Calculated properties

| Formula | Space group | Case | Theory | Remark | Result |
|---|---|---|---|---|---|
| CdTa2N3 | P63/mcm | (20-21) surface | DFT (r2SCAN) | perhaps lowered by a distortion | surface energy per unit area 0.77 J/m² |
| monoclinic Zn₂CoTa₂O₈ | No. 15 | - | DFT (r2SCAN) | the magnetic order is undecided | maximum local moment m_max 2.58 Bohr magnetons; magnetization 0.24 T; lowest energy among non-FM spin configurations, referenced to FM 0.0 meV per magnetic atom |
| cubic Ni₂₁Ge₂B₆ | No. 225 | (100) surface plane | DFT (r2SCAN) | - | E_vac − EF 5.04 eV |
| monoclinic Ta₂Se₃ | No. 11 | - | r2SCAN, with independent particles | - | Im(ñ) of the film at 365 nm 1.64; n_film(365 nm) 3.07 |
| rhombohedral Tl₃AsS₃ | No. 160 | - | r2SCAN+rVV10, from the elastic constants | - | longitudinal elastic wave velocity of the polycrystalline aggregate 2.35 km/s; S-wave velocity VS of the polycrystalline aggregate 1.18 km/s; Debye temperature θD calculated from elastic constants 132 K |
| CaNi2Al | P63/mmc | - | r2SCAN, Reuss's bound at 300 K | - | r2SCAN-calculated K_Reuss at 300 K 63.5 GPa |
| Sr3Al3N5 | P-1 | - | DFT (r2SCAN) | - | heat of formation -1.30 eV/atom |
| tetragonal Pb₂ZrTiO₆ | No. 99 | - | DFT (r2SCAN) | - | Fröhlich αe 3.32; electron Fröhlich polaron binding energy E_pol 187.1 meV; hole Fröhlich coupling constant α 2.13; Eb of the large hole polaron 118.5 meV; hole large-polaron effective mass 0.924 m0; high-frequency relative permittivity used in polaron modelling 5.78 |
| cubic perovskite PbHfO₃ | - | (210) surface plane | DFT (r2SCAN) | perhaps lowered by a distortion | surface energy per unit area 1.04 J/m² |
| K2GeSe4 | P21/c | - | r2SCAN+rVV10 | - | V/N 29.7 Å³ per atom |
| triclinic Fe₉Ga₂O₁₂ | No. 2 | - | HSE06, on the structure from r2SCAN+U, of the electrons alone, at long wavelengths | - | refractive index n 2.172; optical birefringence 0.067 |
| CuTaO3 | R-3c | temperature: 300 | Boltzmann equation in r2SCAN | - | avg. lattice thermal conductivity (LTC) at 300 K with the r2SCAN meta-GGA 4.52 W/m·K; lattice thermal conductivity along the least conductive direction at 300 K (BTE, r2SCAN) 4.35 W/m·K; ratio of maximum to minimum directional lattice thermal conductivity at 300 K from the Boltzmann transport equation with the r2SCAN functional 1.12; mean relative spectral width of the phonon modes at 300 K from Boltzmann transport theory at the r²SCAN level 4.69 %; off-diagonal fraction κOD/κL at 300 K (BTE, r2SCAN) 13.33 % |